First-principles data

| Compound | Space group | Case | Method | Remark | Result |
|---|---|---|---|---|---|
| elementary step CH3CH2C(C)O* + O* → CH3CHC(C)O* + OH* on Ru(10-15) | - | - | harmonic transition-state theory on optB88-vdW//rev-vdW-DF2 | the same calculation in rev-vdW-DF2 missed its lab check on barriers | log10 of the forward rate constant in s⁻¹ at 200 °C, per site at unit coverages -0.1; log10 of the forward rate constant in s⁻¹ at 300 °C, per site at unit coverages 2.2; log10 of the forward rate constant in s⁻¹ at 400 °C, per site at unit coverages 3.8; log10 of the reverse rate constant in s⁻¹ at 300 °C, per site at unit coverages 2.5 |
| AlPd (201) surface | #198 | outer planes as cut: Al/Al/Pd/Pd at depths of 0.0/0.3/0.5/0.7 Å | rev-vdW-DF2 | not checked against measurements | work function 4.61 eV |
| HfN | #225 | vacancy-mediated Pt diffusion, substitutional on the Hf site, paired with a Hf vacancy, chemical potentials limited by the elemental phases or spontaneous vacancy formation, competing compounds neglected | PBEsol on r2SCAN geometries | the same calculation in r2SCAN missed its lab check; diffusion in real samples may be far faster | activation energy for diffusion including vacancy formation in the hafnium-rich limit 4.86 eV; activation energy for diffusion including vacancy formation in the nitrogen-rich limit 2.96 eV |
| one Ti atom on free-standing monolayer h-BN with a 21.8° tilt boundary of pentagons and heptagons, with N-N bonds | - | at the transition state for passing through | r2SCAN+rVV10 | a lower path may be missing; the highest hop lies on one face, not in the crossing | E_def(sheet) 0.71 eV |
| Rh(111) with one Rh atom 2.2 Å below the surface replaced by Pt | - | - | BEEF-vdW on rescaled rev-vdW-DF2 geometries | the same calculation in rev-vdW-DF2 missed its lab check on pure metals | formation energy of substitutional Pt on the Rh site (referenced to the elemental solids) 0.02 eV; segregation energy E_seg with respect to the same type of site at a depth of 4.3 Å (negative if this site is favoured) 0.06 eV |
| the gas-phase dissociative electron attachment e⁻ + SiH2(SMe) → SiH2 + SMe⁻ | - | - | CCSD(T)//ωB97X-D3(BJ) | not checked against measurements | thermochemical threshold Eth(0 K) 0.88 eV |
| decomposition of surface-bound SiF to F* and Si* on Si-terminated CoSi2 (111) | - | - | harmonic transition-state theory on rev-vdW-DF2 | this method missed its lab check on barriers; the saddle has no imaginary mode on a rigid slab | log10(kf/s⁻¹) at 200 °C 3.6; log10(kf/s⁻¹) at 300 °C 5.3; log10(kf/s⁻¹) at 400 °C 6.4; log10 of the reverse rate constant in s⁻¹ at 300 °C, per site at unit coverages 7.8 |
| initially bare Mo(100), after adsorbing 2.5 S per nm² | - | 0.79 nm² cell | RPBE//r2SCAN+rVV10 | r2SCAN+rVV10 missed its lab check on level shifts; r2SCAN+rVV10's magnetism here may be an artefact | surface work function 3.86 eV; change in work function from the unmodified surface -0.05 eV |
| unsupported 6-cation-layer (001) slab cleaved from ferroelectric o-Hf0.5Zr0.5O2 (Pca21) | - | polar axis c, Hf and Zr in alternate planes, with 2 × (F⁻ added on the positive face and O replaced by F on the negative face) per 26 Å² cell, faces named by its polarization as cut | r2SCAN on r2SCAN+rVV10 geometries | not checked against measurements; the film left that phase as it relaxed, and what it became depends on the search | excess energy normalised to surface area, averaged over both sides, taking the crystal and free HF and H2O at 0 K as zero -0.262 J m⁻²; excess energy over the bulk monoclinic (P21/c) polymorph and free HF and H2O molecules at 0 K -16.7 meV per cation; ΔE_vac (P+ surface minus P− surface) 0.01 eV |
| the reaction NH* → H* + N* on Si-terminated MnP-type RhSi(011) (axes b < a < c) | - | - | harmonic transition-state theory on rev-vdW-DF2 | this method missed its lab check on barriers | log10(kf/s⁻¹) at 200 °C -2.7; log10(kf/s⁻¹) at 300 °C 0.1; log10(kf/s⁻¹) at 400 °C 2.0; log10 of the reverse rate constant in s⁻¹ at 300 °C, per site at unit coverages 4.5 |
| β-Ga2O3 | C2/m | interstitial O, charge +1, spin 1/2, about C1 symmetry, nucleus: Ga with 4 O at 1.83 to 1.88 Å, 2.84 Å from the atom with the most spin | DD-PBE0 on HSE06 geometries | - | CQ(⁶⁹Ga) 19.2 MHz; spin density integrated over the atom's Voronoi cell -0.001 electrons |
| the gas-phase dissociative electron attachment e⁻ + AlCl(OH) → AlCl⁻ + OH | - | - | r2SCAN-D4//ωB97X-D3(BJ) | not checked against measurements | thermochemical threshold Eth(0 K) 3.30 eV |
| NO⁻ formation from Rh(CO)(NO) by gas-phase DEA with loss of neutral Rh(CO) | - | - | r2SCAN-D4//ωB97X-D3(BJ) | not checked against measurements | thermochemical threshold Eth(0 K) 2.61 eV |
| bare Cu(100) substrate | - | ordered monolayer of the carboxylic acid C9H18O2 (R-COOH → RCOO* + ½ H2, R = octyl), grafting density 3.94 molecules/nm², 1 per simulation cell | BEEF-vdW on rev-vdW-DF2 geometries | not checked against measurements | ΔE_rxn per molecule (vs uncoated surface + gas, negative if favourable) -1.03 eV; work function of the bare surface 4.73 eV |
| third intermediate in the aqueous cleavage of the Si-H bond of Si(NH2)3-H (a cluster model of hydrogen-rich nitride or polysilazane) by water | - | 3 further explicit waters, in pure water, associative path; at this point: with the bond broken and a new group on the center | ωB97M-V/SMD//B3LYP-D4 | - | intrinsic atomic orbital (IAO) charge on the Si center 1.79 e; charge of the departing H atom in the intrinsic atomic orbital basis -0.58 e |
| 4H-SiC | P63mc | O on C's site next to a vacancy of Si, 4H polytype, charge +1, spin 3/2, on the hexagonal site of C and the quasi-cubic site of Si, about Cs symmetry, nucleus: Si with 4 C at 1.85 to 1.89 Å, 1.85 Å from the atom with the most spin, mean of 4 alike | PBEsol on HSE06 geometries | a state with opposed spins is lower; not HSE06's ground state; the isotropic part lacks core polarization | A_iso(²⁹Si) 8.02 MHz; ²⁹Si anisotropic hyperfine parameter b (with A∥ = a + 2b) 0.17 MHz |
| hydroxylated α-Al2O3(0001) with 15.3 bridging OH/nm² | - | reaction O-H* + (O)2Hf(NEtMe)2* → (O)3Hf(NEtMe)* + HNEtMe (later ligand exchange; following O-H* + Hf(NEtMe)4 → O-Hf(NEtMe)3* + HNEtMe and then O-H* + O-Hf(NEtMe)3* → (O)2Hf(NEtMe)2* + HNEtMe; the grafted Hf is bonded to two O and one OH of the surface), surface supercell of 1.37 nm² | ωB97M-V//r2SCAN+rVV10 | not checked against measurements | reaction energy including product desorption 0.13 eV; surface reaction energy excluding product desorption -0.95 eV; desorption energy of the gas-phase product 1.08 eV |
| CuLi2As | #194 | crystal structure from r2SCAN | HSE06 + Boltzmann transport with a constant mean free path | the same calculation in r2SCAN missed its lab check; so anisotropic that a polycrystal's value can lie far from the mean | low-field ordinary Hall constant at 295 K for a field applied along the a direction (positive if hole-like) -72.2 ×10⁻¹⁰ m³/C; ordinary weak-field Hall coefficient at 295 K with the field along the c axis (negative for electron-like carriers) 120 ×10⁻¹⁰ m³/C; orientationally averaged weak-field ordinary Hall coefficient at 295 K -7.96 ×10⁻¹⁰ m³/C |
| α-quartz SiO2 | #154 | Li at an interstitial site, total magnetization (μB): 0 for q = +1, 1 for q = 0 | r²SCAN | one charge is never the lowest (negative U); such energies were too low in their lab check | E_opt (vertical), electron photoionization to the conduction band from charge 0 3.09 eV; vertical emission energy for radiative hole capture at charge state 0 3.51 eV |
| Sn_Si in NiSi2(111) (Si termination, depth 4.6 Å) | - | - | rev-vdW-DF2 | - | vertical position of Sn above the clean surface's outermost atoms -4.55 angstrom; shift of Sn from its lattice site 0.06 angstrom; nearest-neighbor Sn–Ni distance 2.48 angstrom; nearest-neighbor Sn–Si distance 2.79 angstrom; Bader net atomic charge Q(Sn) 0.49 e; max. host atom displacement 0.19 angstrom |
| fcc Ir Σ11[1-10](113) STGB | - | - | PBEsol + Landauer transport | the same calculation in r2SCAN missed its lab check | area-specific resistance 0.281 fΩ m²; mean electron reflectivity 36.6 %; area-normalised Landauer conductance, G/A 1.301 ×10¹⁵ S/m² |
| gas-phase reaction Si(CH3)3(N(CH3)2) + SiF(OSiH3)3 → SiF(CH3)3 + Si(OSiH3)3(N(CH3)2) | - | second reactant: a molecular model of a fluoride; surface modeled: silica | transition-state theory with Eckart tunneling on r2SCAN-D4//ωB97X-D3(BJ) | not checked against measurements | log₁₀ of the second-order rate constant (cm³ molecule⁻¹ s⁻¹) in the infinite-pressure limit at 100 °C -29.6; log₁₀ of the second-order rate constant (cm³ molecule⁻¹ s⁻¹) in the infinite-pressure limit at 200 °C -27.1; log₁₀ of the second-order rate constant (cm³ molecule⁻¹ s⁻¹) in the infinite-pressure limit at 300 °C -25.5; log₁₀ of the second-order rate constant (cm³ molecule⁻¹ s⁻¹) in the infinite-pressure limit at 400 °C -24.3 |
| gas-phase dissociative electron attachment e⁻ + GeMe2(iPr) → GeMe(iPr) + CH3⁻ | - | - | B2GP-PLYP-D3(BJ)//ωB97X-D3(BJ) | not checked against measurements | thermochemical threshold Eth(0 K) 2.14 eV |
| surface reaction cyclo[CH(SiH)CHCHCHCH](ads) → Cp(ads) + SiH(ads) on Si-terminated TiSi(210) (b < c < a setting) | - | - | RPBE//rev-vdW-DF2 | not checked against measurements | reaction energy for separately adsorbed reactants and products -0.27 eV |
| a-Al2O3/a-In3GaZn2O8 interface with a nearby oxygen vacancy | - | d = 2.0 Å from interface 1 into a-Al2O3, first shell 2 Al / 1 In, EF = EV (a-In3GaZn2O8), μ ref. O2 molecule | HISS | one site in one model; a nearby site is lower; a lower state of another sort isn't counted; a lower structure may be missing; not checked against measurements | defect formation energy in charge state +2 -1.72 eV |
| solid Cu(C14H28N3OS)2 (C14H28N3OS has SMILES CC(C)N(C(=O)N=C([S-])N(C(C)C)C(C)C)C(C)C) | - | molecular crystal, sp. gr. P-1, Z(primitive) = 1 | rev-vdW-DF2 | this method missed its lab check on differences between like compounds; probably too high, as the crystal has no thermal expansion or disorder; a very soft mode may overstate the entropy and pressure | entropy of sublimation at 298 K and 1 bar 336 J/(mol K) |
| gaseous TaCl5(PH3)⁻ | - | doublet, anion of: pentachloro(phosphine)tantalum | ωB97X-D3(BJ) | - | zero-point energy 0.919 eV |
| ZnGaInO4 | #10 | missing O atom, ordered-cation cell, O site, neighbours 1 Ga + 3 In, d_avg = 2.15 Å, M = 0 μB (q = +2), M = 1 μB (q = +1), metastable at q = +1 | DD-r2SCAN | one charge is never the lowest (negative U); from an extrapolated curve; such values missed their lab check | Franck–Condon relaxation energy in charge state +1 after a vertical transition from charge state +2 0.89 eV; Huang–Rhys S of the final charge state +1 after a vertical transition at the geometry of charge state +2 35 |
| ligand exchange between [WOF5(OH)]²⁻ and HF in water (yielding [WOF6]²⁻ + H2O) | - | - | PBE0-D3(BJ)/SMD//B3LYP-D4 with no outer waters | not checked against measurements, and ωB97M-V/SMD's mean absolute error on binding constants is 8.1 log units | log K at 25 °C 7.1 |
| Si substituting for Co at the coincidence interface of B20 CoSi(001) with two sheets of graphene | - | most stable site, one antisite atom per 0.77 nm², matched at 4:15 surface cells, rotated by 15°, graphene strained by 0.8% and -3% | r2SCAN+rVV10 | an idealized interface, with no sites tried inside the graphene; may not be fully relaxed; the host has moments that may be an artifact; the interface was relaxed in a higher electronic state | shortest Si-Si bond length at the antisite atom 2.35 angstrom; shortest Si-Co bond length at the antisite atom 2.43 angstrom; Bader atomic charge, Si antisite atom -0.10 e; volume of the Voronoi polyhedron around the Si antisite atom 15.9 Å^3 |
| clean InP(001)-2×4 with mixed dimers | - | reaction SiH4(g) → SiH3* + H* (dissociative adsorption; SiH3 goes to the P atom and H to the In atom) at the two atoms of one dimer (bare In and bare P), 2.77 nm² cell | HSE06-D3(BJ)//r2SCAN+rVV10 | not checked against measurements | ΔE_ads before reaction (negative if bound) -0.26 eV; reaction energy ΔE, separated reactants → product -0.86 eV |
| ZrCuSiP | P4/nmm | r2SCAN structure | PBEsol | - | average carrier speed at the Fermi level 6.47 ×10⁵ m/s |